DFT results

MnCo5Ge3 (P63/mcm), Zn substituting for Co (11-fold site), 1 in 20 | r2SCAN (remark: not the ground state; doubtful: the cells may differ in a second way, such as a distortion that only some of them made, so their differences needn't come from the stated change) | density of states within about 0.4 eV of the Fermi energy 0.660 states/eV per atom | DOS spin polarization near E_F -35.85 % | cell spin magnetic moment 32.4 μ_B
PbSnSSe (No. 11) | HSE06 | calculated largest E_g near the Fermi energy 0.831 eV | calculated E_LUMO − E_HOMO 0.831 eV